Calculated properties

r²SCAN predicts that the (110) surface of BaGa2Al4 (Cmmm) (8.6 Å film) has a surface formation energy of 0.7 J/m^2.
GGA-PBEsol gives the (110) face of PuTe (plutonium monotelluride) (Fm-3m) (thickness t = 8.7 Å) a magnetic moment per atom of 3.0 μ_B/atom.
optB88-vdW gives Ta2RhCo (Pmmm) a calculated electronic band gap of 0.0 eV.
HSE gives Cl substituting for C in AgBC4N4 (silver tetracyanoborate) (P-43m) (x_Cl = 6.25%) (remark: doubtful) a calculated E_LUMO − E_HOMO of 1.871 eV and a largest atomic spin magnetic moment of 1.060 μ_B.
vdW-DF3-opt2 predicts that I substituting for Te in AgCuGa2Se2Te2 (C2) (1 in 10) (remark: doubtful: it includes the strain energy of another functional's geometry) has an energy of substitution of 0.1 eV.
optB88-vdW predicts that Fe3Pd2Pt2Ni2 (Cm) has a density of states N(E) averaged over approximately EF ± 0.4 eV of 0.910 states/eV per atom, a spin polarisation in the vicinity of the Fermi level of -51.07 % and a largest atomic spin magnetic moment of 3.122 μ_B.
SOGGA predicts that a neutral Zr-site vacancy in K2ZrTaO6 (Fm-3m) (40-atom supercell, referenced to the pure elements) (remark: doubtful: it includes the strain energy of another functional's geometry) has an E_form of 17.6 eV.
r²SCAN predicts that ordered In0.8Ga0.2As(100) surface (I-4) (thickness t = 9.5 Å) has an average nearest-neighbor distance of 2.615 Å, a height difference between the highest and lowest nuclei in the film of 8.309 Å and a min. internuclear distance of 2.491 Å.
PET-OMAD-S (machine-learned potential) gives a neutral Ta-on-Ir antisite (next to 10 Ir and 2 Ta) in TaIr7 (Fm-3m) (32-atom cell, Ir-rich) an E_form of 1.9 eV.
DFT-LDA predicts that a neutral In vacancy (site 6 of 6) in In6GaAlN8 (Cm) (32-atom cell, from the pure elements) (remark: doubtful: it includes the strain energy of another functional's geometry) has an E_form of 6.9 eV.
HSE12 predicts that the (010) face of AgSbS2 (silver antimony sulfide) (P2/c) (thickness t = 11.4 Å) has an EA of 3.4 eV.
DFT-LDA predicts that Hf3Zr2Mn(100) surface (Cmmm) (thickness t = 9.7 Å) has a vacuum work function of 4.0 eV.
rev-vdW-DF2 gives a neutral Te-on-Sb antisite defect (site 3 of 3) in Sb3AsTe3 (C2/m) (simulation box of 42 atoms) a density of states N(E) averaged over approximately EF ± 0.4 eV of 0.268 states/eV per atom.
PBEsol+U predicts that N substituting for O (site 2 of 4) in Ba2MnO3 (C2/c) (1 in 12) (remark: not the ground state) has a total magnetization of the cell of 19 μ_B and a largest atomic spin magnetic moment of 4.459 μ_B.
HSE gives the (010) surface of Ga2S2Te (Cc) (6.9 Å film) an IP of 6.1 eV.
r2SCAN+SOC predicts that a neutral Pd-site vacancy (next to 3 La and 6 Sn) in LaPdSn (P31m) (27-atom supercell, referenced to the pure elements) (remark: doubtful: it includes the strain energy of another functional's geometry) has an E_form of 1.9 eV.
HSE predicts that a neutral Sn-on-Au antisite defect (site 3 of 4) in Au9Ag2Sn (P4/mmm) (simulation box of 24 atoms) has a density of states N(E) averaged over approximately EF ± 0.4 eV of 0.254 states/eV per atom.
GGA-PBEsol predicts that CuFeCo4Se8 (I-4m2) (remark: not the ground state) has a density of states N(E) averaged over approximately EF ± 0.4 eV of 0.576 states/eV per atom, a spin polarisation in the vicinity of the Fermi level of -17.46 % and a largest atomic spin magnetic moment of 1.849 μ_B.
PET-OMat-S (machine-learned potential) predicts that Ge substituting for As (next to 6 Fe and 3 Mn) in MnFeAs (P-62m) (1 out of 9) has an energy of substitution of 0.1 eV.
MACE-MPA-0 (machine-learned potential) gives Sc3RuCoAlGa3 (P-6) a formation energy from the elements of -0.6 eV/atom.
GGA-PBEsol gives the neutral F interstitial in CrMn3S6 (R-3) (30-atom supercell, referenced to the pure elements) an E_form of 0.0 eV.
r²SCAN gives P substituting for Se in MnHgC4N4Se4 (P1) (1 out of 8) a cell length a of 4.818 Å, a b lattice parameter of 8.438 Å, a unit-cell edge length c of 8.473 Å, a mean separation between the doped site and its nearest neighbour (NN) of 1.734 Å and a volumetric strain based on volume per atom of -0.101 %.
GGA-PBEsol predicts that the (100) surface of Cs4Cl3Br (I4/mmm) (3.5 Å film) has an IP of 5.5 eV.
HSEsol gives GdPt2Si2(100) surface (P4/nmm) (thickness t = 4.2 Å) a calculated electronic band gap of 0.0 eV.